sulphur dioxide (SO2) (space group Aea2) by PBEsol+D3(BJ) => lowest optical phonon at the zone centre (negative if imaginary) 61.45 cm⁻¹
AgNaGe2H6 (space group Pm) by PBEsol => lowest optical phonon at the zone centre (negative if imaginary) 31.99 cm⁻¹, mean electronic relative permittivity 5.241, long-wavelength refractive index (mean over directions) 2.289
ordered GaTe0.5S0.5 (space group P6_3mc), +1.6% biaxial strain in the (0001) plane by r²SCAN+D3(BJ) => lowest optical phonon at the zone centre (negative if imaginary) 18.08 cm⁻¹
Heusler HfPd2Sn (space group Fm-3m), +1.6% biaxial strain in the (001) plane by SevenNet-l3i5 (machine-learned potential) => lowest optical phonon at the zone centre (negative if imaginary) 58.99 cm⁻¹
Ga3WTi4 (space group P4/mmm) by PET-OMat-S (machine-learned potential) => lowest optical phonon at the zone centre (negative if imaginary) 79.38 cm⁻¹
ordered CdS0.4Se0.6 (space group R-3m) by r2SCAN => lowest optical phonon at the zone centre (negative if imaginary) 30.56 cm⁻¹
WRh3 (space group P63/mmc) by HSE06 => lowest optical phonon at the zone centre (negative if imaginary) 101.9 cm⁻¹
TiAu2F6 (space group P-31m), on the lattice of Ag2TiF6 by r2SCAN => lowest optical phonon at the zone centre (negative if imaginary) -58.10 cm⁻¹